Calculated properties

tetragonal (P42/nmc) Hf0.5Zr0.5O2 with Sc on 3.12% of the cation sites and F on 1.56% of the anion sites, stress-free, one quasi-random Zr16Hf15ScO63F cell by HSE06 on r2SCAN+rVV10 geometries (remark: not checked against measurements) -> calculated bandgap (counting any defect levels) 5.91 eV
wurtzite-structure AlN containing 16.7 at.% magnesium and 16.7 at.% hafnium relative to total cations, (0001) film, +2% biaxial strain, one Al32Mg8Hf8N48 SQS, lowest-barrier unconstrained switching path found, 48 f.u. by HSE06 on r2SCAN+rVV10 geometries -> calculated bandgap (at the transition state) 3.08 eV
(Ca, Hf) co-substituted perovskite SrTiO3 (1 Ca on Sr sites and 1 Hf on Ti sites per 8 formula units), one SQS supercell relaxed to zero stress, P1 symmetry by r2SCAN+rVV10 (remark: not checked against measurements) -> calculated bandgap 2.60 eV
1 B_Mg + 1 Li_Mg in 16-formula-unit rock-salt MgO, energetically most favorable arrangement found, stress-free monoclinic cell (Cm) by HSE06 on r2SCAN+rVV10 geometries (remark: not checked against measurements) -> calculated bandgap 6.15 eV